We ran LAK on r2SCAN geometries on an O atom (bonded to 1 In and 2 Zn; 2.81 Å from the defect) at an O vacancy (charge 0; the missing O was bonded to 1 In and 3 Zn; nearest metals Zn at 1.7 Å, Zn at 1.7 Å, Zn at 1.7 Å, In at 2.5 Å and In at 3.4 Å) in amorphous In-Zn oxide (In:Zn = 1:5) (remark: such values missed their lab check; a learned potential made the glass) and found that its ¹⁷O quadrupolar coupling constant C_Q is 3.22 MHz.

When the reaction Ir(EtCp)(cod)* → Ir(EtCp)* + cod* on Ir(100) (cod: 1,5-cyclooctadiene) is calculated with r2SCAN+rVV10//rev-vdW-DF2 (remark: the same calculation in rev-vdW-DF2 missed its lab check; only an estimate, as no saddle converged), the activation energy from the adsorbed reactant is 3.46 eV and the transition-state energy referenced to the vapour-phase reactant is 1.23 eV.

When the reaction Al-O-H* + SiCl4 → Al-O-SiCl3* + HCl (next cycle's ligand exchange; following O-H* + AlMe3 → O-AlMe2* + CH4 and then O-AlMe2* + H2O → O-AlMe(OH)* + CH4 and then O-AlMe(OH)* + H2O → O-Al(OH)2* + CH4; the grafted Al is bonded to one O and one OH of the surface) on α-cristobalite SiO2(101) surface with 4.9 single silanol groups/nm² (1.63 nm² cell) is calculated with r2SCAN+rVV10 (remark: the starting surface has a lower form), the zero-point energy correction to the activation barrier from the adsorbed state is 0.02 eV, the zero-point energy of the transition state relative to that of the isolated reactants is 0.02 eV, the ΔZPE of adsorption prior to reaction is 0.01 eV and the ΔZPVE from isolated reactants to isolated products is -0.08 eV.

We ran PBEsol ΔSCF on HSE06 geometries on an O atom (bonded to 1 Si at 1.64 Å and 2 Hf at 2.26 to 2.33 Å; 2.6 Å from the defect's centre; 1.0 Å into the amorphous HfO2 from the interface) at interstitial H (charge -1; 1.5 Å into the amorphous SiO2 from the interface) in a stack of a-HfO2 on a-SiO2 (remark: atoms' shifts narrowly missed their lab check; one small model of the interface) and found that its O 1s binding energy shift relative to the average inside the defect-free amorphous HfO2 is 0.09 eV, its initial-state component of the O 1s binding-energy shift, referenced to the average peak position inside the pristine a-HfO2 is -0.34 eV and its final-state term in ΔEB(O 1s), taking the interior mean of the defect-free amorphous HfO2 as zero is 0.43 eV.

When the aqueous conversion of [Hg(CH2N5)2(H2O)2] (distorted seesaw, singlet, ligand bound by 2 ring N) to [Hg(CH2N5)2] (linear, singlet, ligand bound by 2 ring N) (balanced by liquid water; ligand, in any protonation state: 5-aminotetrazolate) is calculated with ωB97M-V/SMD//B3LYP-D4 with no outer waters (remark: not checked against measurements), the ΔG⦵ at 25 °C is -6.0 kJ mol⁻¹.

When a Si atom (bonded to 4 O at 1.58 to 1.69 Å; 2.3 Å from the defect's centre; 2.4 Å into the amorphous SiO2 from the interface at the N face (000-1) of GaN) at interstitial H (charge +1; 3.4 Å into the amorphous SiO2 from the interface at the N face (000-1) of GaN) in a stack of SiO2 on the polar faces of GaN is calculated with PBEsol ΔSCF on HSE06 geometries (remark: atoms' shifts narrowly missed their lab check; one small model of the interface; the frozen core made Si's shifts 12% too large in test molecules), the Si 2p binding energy shift relative to the average inside the defect-free amorphous SiO2 is 0.68 eV, the initial-state component of the Si 2p binding-energy shift, referenced to the average peak position inside the pristine a-SiO2 is 0.99 eV and the final-state term in ΔEB(Si 2p), taking the interior mean of the defect-free amorphous SiO2 as zero is -0.31 eV.

We ran RPBE on rescaled r2SCAN geometries on a free-standing 0.89 nm thick (0001) film of Re [P63/mmc, No. 194] (4 atomic layers) and found that its g(EF), electronic density of states per atom at the Fermi level is 0.660 states/(eV atom).

When layered hexagonal (held flat) AlN with Fe on 8.33% of the cation sites (stress-free, one quasi-random Al44Fe4N48 cell) is calculated with DFT-LDA (remark: not checked against measurements; a structure wasn't relaxed in its final electronic state), the ΔE relative to wurtzite is 138.8 meV per formula unit.